Computed values

At the r2SCAN+rVV10 level, C₁₄H₂₈Cu₂O₂₀ (P1̄) shows an a-axis electron effective mass of 3.9 m_e.
According to DFT (r2SCAN), CuGa₂Mg₈ (C2/m) has a compression modulus of 49 GPa.
At the r2SCAN+rVV10 level, Ag₂AsBaSb (P4/nmm) shows a perceptual lightness L* of 62, an a* of -2, a CIELAB b* of -10 and a colour coordinate C* (CIELAB) of 10.
At the DFT (r2SCAN) level, Pd₂ScSi₂ (I4/mmm) shows an average Sc Bader charge of 1.64 e, an average Pd Bader charge of -0.83 e and an average Si Bader charge of 0.01 e.
According to DFT (r2SCAN), F₇InPt (P2₁/c) has a m*_DOS (electrons) of 1.8 m_e, a conduction band effective density of states N_c at 300 K of 6e+19 cm^-3, a spacing of the two lowest CBs of 0.00 eV, a m_h of 15 m_e, a density of states effective mass of holes of 17 m_e and an effective DOS N_v (T = 300 K) of 1.7e+21 cm^-3.
At the DFT (r2SCAN) level, B₂O₆RaTi (R3̄m) shows an average volume per atom of 12.3 Å3/atom.
At the DFT (r2SCAN) level, NaSrCuS2 (P2/c) shows an average volume per atom of 23.5 Å3/atom.
According to DFT (r2SCAN), CaPd2Al (R-3m) has an ε_1 at 633 nm of -4.5 and an ε″(633 nm) of 3.2.
According to DFT (r2SCAN), CHfNbS (P6̄m2) has a compression modulus of 194 GPa.
According to DFT (r2SCAN), Ca2Mg3Ir2Ga (Cm) has a calculated band gap E_g of 0.00 eV.
At the r2SCAN+U level, RbTl2UBr6 (R3) shows a net spin moment of 0.30 μB per atom.
According to DFT (r2SCAN), Ag₅Au₆Ga (Immm) has a reflectivity for light of wavelength 450 nm of 52 %, a reflectivity for light of wavelength 550 nm of 78 %, a reflectivity for light of wavelength 633 nm of 86 % and a reflectivity for light of wavelength 650 nm of 87 %.
According to DFT (r2SCAN), Ba₂BiNdO₆ (C2/m) (remark: 4f levels left out) has a bandgap pressure coefficient α_P of 47.2 meV/GPa, a calculated volume deformation potential of the band gap a_V of -5.65 eV, a calculated rate of change of the minimum vertical gap with the natural logarithm of volume of -6.92 eV and a bulk modulus (K) of 120 GPa.
At the DFT (r2SCAN) level, Ga₂Y (P6/mmm) shows a (ρλ)_max (worst transport axis) of 18.8 ×10⁻¹⁶ Ω m².
According to DFT (r2SCAN), Au₃LaZn₄ (P4/mmm) has a free-carrier plasma energy without interband screening of 5.61 eV, a lowest principal unscreened plasma frequency of 4.65 eV, a lowest plasmon energy of 11.09 eV, a localized surface plasmon resonance quality factor −ε_1/ε_2 at 633 nm of 1.1, an absorptance averaged over the solar spectrum in the opaque limit of 26 % and a fraction of daylight transmitted by a 10-nm-thick film of 32 %.
At the DFT (r2SCAN) level, CdO₈Ra₃Si₂ (P3̄m1) shows a Cd 4d orbital occupancy per atom of 9.9, a cadmium 4d band centre (filled states only, valence band top at zero) of -6.69 eV, a Si 3p orbital occupancy per atom of 0.9, a silicon 3p band centre (filled states only, valence band top at zero) of -3.42 eV, an O 2p orbital occupancy per atom of 5.3 and an oxygen 2p band centre (filled states only, valence band top at zero) of -1.95 eV.
At the DFT (r2SCAN) level, AgGa₃Pd₅ (P6₃/mcm) shows an average Pd Bader charge of -0.37 e, an average Ag Bader charge of 0.03 e and an average Ga Bader charge of 0.61 e.
According to DFT (r2SCAN), AlAuNiTi (F4̄3m) has a DOS(E_F) of 0.60 per eV per atom.
According to DFT (r2SCAN), Li10Zn4O9 (P42/nmc) has a G of 62.2 GPa, a Young's modulus E of 156 GPa, a ν of 0.25, a ρ of 3.65 g/cm^3, a bulk modulus (K) of 106 GPa and an elastic anisotropy (universal index) of 0.10.
At the DFT (r2SCAN) level, PtSn₄Sr₂Zn₃ (P4̄m2) shows a d_NN(Zn–Sn) of 2.63 Å, a d_NN(Pt–Sn) of 2.70 Å and a d_NN(Sr–Pt) of 3.51 Å.
At the r2SCAN+rVV10 level, SrCaY4S8 (R3m) shows a compression modulus of 62 GPa.
According to DFT (r2SCAN), Ti5WAl2 (I4/mmm) has a DOS(E_F) of 0.45 per eV per atom.
According to DFT (r2SCAN), Ir₂PtRh (R3m) has a perceptual lightness L* of 91, an a* of -1, a CIELAB b* of 2 and a colour coordinate C* (CIELAB) of 2.
According to r2SCAN+U shifted to the HSE06 gap, Mg7FeSi4O16 (P-1) has a direct optical absorption onset E_onset at 1 μm⁻¹ of 6.29 eV, a calculated absorption edge offset above E_g of 2.24 eV, a direct optical absorption onset E_onset at 10 μm⁻¹ of 7.22 eV, an α_dir(589 nm) of 0.00 per μm and an ideal solar cell efficiency η (thickness L = 0.5 μm, direct absorption) of 0.0 %.